L12 CoPt₃, (110) biaxial strain, ε = +1% | PBEsol+SOC | density of electronic states g(E) within roughly 0.2 eV on either side of the Fermi level: 1.410 states/eV per atom | maximum local spin moment: 1.869 μ_B | maximum on-site orbital magnetic moment (absolute value): 0.061 μ_B; vs experiment: unstrained CoPt3 (Cu3Au type, Pm-3m): ordered moment = 1.64 μB (for Co, atomically ordered)
MnP-type MoAs in Pnma, +2% biaxial strain in the (001) plane | DFT (LDA) | density of electronic states g(E) within roughly 0.2 eV on either side of the Fermi level: 0.616 states/eV per atom
orthorhombic La₂GaTe in Cmcm | DFT-HSE06 | density of electronic states g(E) within roughly 0.2 eV on either side of the Fermi level: 0.511 states/eV per atom | G_VRH: 32.53 GPa | Young's modulus (Voigt–Reuss–Hill average): 81.87 GPa | Hill-averaged Poisson ratio: 0.258 | longitudinal sound speed in the polycrystalline material: 3.983 km/s | transverse acoustic velocity vT in polycrystalline form: 2.273 km/s
rhombohedral Si₃Nb₂C₂N₃ in R3m, pressurized to 16 GPa | DFT-r2SCAN | density of electronic states g(E) within roughly 0.2 eV on either side of the Fermi level: 0.183 states/eV per atom
orthorhombic Ta₃Ti₂W₃ in Immm, uniaxially strained by -1.6% along [001] | DFT-r2SCAN | density of electronic states g(E) within roughly 0.2 eV on either side of the Fermi level: 1.020 states/eV per atom | strain energy: 2.709 meV/atom | uniaxial stress σ (positive in tension): -2.974 GPa
NbV2CrN4 in Cmmm | MS-B86bl | density of electronic states g(E) within roughly 0.2 eV on either side of the Fermi level: 0.583 states/eV per atom | spin polarization near EF: 46.01 % | maximum local spin moment: 2.570 μ_B
tetragonal Mg₅RhCu in P4/mmm | DFT-r2SCAN | density of electronic states g(E) within roughly 0.2 eV on either side of the Fermi level: 0.378 states/eV per atom
tetragonal MgZnSnAl₂ in I4mm | DFT (LDA) | density of electronic states g(E) within roughly 0.2 eV on either side of the Fermi level: 0.378 states/eV per atom
cubic Ti₆PtIn in Pm-3, pressurized to 1.5 GPa | r2SCAN+SOC | density of electronic states g(E) within roughly 0.2 eV on either side of the Fermi level: 1.061 states/eV per atom
orthorhombic Pd₂FeCo in Imm2 | DFT (LDA) | density of electronic states g(E) within roughly 0.2 eV on either side of the Fermi level: 0.951 states/eV per atom | mean carrier speed at the Fermi energy: 2.587 10⁵ m/s | spin polarization near EF: -64.70 % | maximum local spin moment: 2.844 μ_B | magnetocrystalline anisotropy energy (positive for an easy axis): -0.145 meV/atom | magnetocrystalline anisotropy energy density (positive for an easy axis): -1.838 MJ/m³
tetragonal TaAlN in P4/nmm | DFT (LDA) | density of electronic states g(E) within roughly 0.2 eV on either side of the Fermi level: 0.387 states/eV per atom
tetragonal BaZn₂Bi₂ in I4/mmm, uniaxially strained by +1.5% along [110] | WC | density of electronic states g(E) within roughly 0.2 eV on either side of the Fermi level: 0.268 states/eV per atom
YZr8 in P6/mmm | v2-sregTM | density of electronic states g(E) within roughly 0.2 eV on either side of the Fermi level: 0.734 states/eV per atom
AuNi3Sn3 in Cm | v2-sregTM | density of electronic states g(E) within roughly 0.2 eV on either side of the Fermi level: 0.461 states/eV per atom
trigonal Mg₂ScAs₂ in P-3m1 | vdW-DF-cx | density of electronic states g(E) within roughly 0.2 eV on either side of the Fermi level: 0.446 states/eV per atom
tetragonal Y₂Pt₂In in P4/mbm | DFT-PBEsol (remark: doubtful) | density of electronic states g(E) within roughly 0.2 eV on either side of the Fermi level: 0.529 states/eV per atom
rhombohedral MgCrH₆ in R-3 | DFT-HSE06 | density of electronic states g(E) within roughly 0.2 eV on either side of the Fermi level: 0.058 states/eV per atom | spin polarization near EF: 0.09 % | maximum local spin moment: 2.910 μ_B
tetragonal Sc₃CoPt₂ in P4/mmm | DFT (LDA) | density of electronic states g(E) within roughly 0.2 eV on either side of the Fermi level: 0.652 states/eV per atom | spin polarization near EF: -2.31 % | maximum local spin moment: 0.136 μ_B
rhombohedral Sc₂GeAt₂ in R-3m, (0001) plane strained biaxially by -3%, remaining dimensions unchanged | OFR2 | density of electronic states g(E) within roughly 0.2 eV on either side of the Fermi level: 0.169 states/eV per atom
tetragonal CaIn₂Sb in P4/mmm, constrained to the CaIn₂Bi lattice | HLE17 | density of electronic states g(E) within roughly 0.2 eV on either side of the Fermi level: 0.392 states/eV per atom
orthorhombic La₄SbTe₃ in Cmmm | HSE12s | density of electronic states g(E) within roughly 0.2 eV on either side of the Fermi level: 0.453 states/eV per atom
orthorhombic PtCo₃ in Imm2 | DFT (LDA) | density of electronic states g(E) within roughly 0.2 eV on either side of the Fermi level: 0.852 states/eV per atom | mean carrier speed at the Fermi energy: 3.519 10⁵ m/s | spin polarization near EF: -55.93 % | maximum local spin moment: 1.707 μ_B | magnetocrystalline anisotropy energy (positive for an easy axis): 0.652 meV/atom | magnetocrystalline anisotropy energy density (positive for an easy axis): 9.155 MJ/m³; vs experiment: PtCo3 (phase not stated): magnetic anisotropy constant = 2 MJ/m³ (298 K)
tetragonal Au₄CuBi₄ in I-42m, pressurized to 6 GPa | DFT-PBEsol | density of electronic states g(E) within roughly 0.2 eV on either side of the Fermi level: 0.439 states/eV per atom
NbNi5 in F-43m, at 6 GPa | TM | density of electronic states g(E) within roughly 0.2 eV on either side of the Fermi level: 0.716 states/eV per atom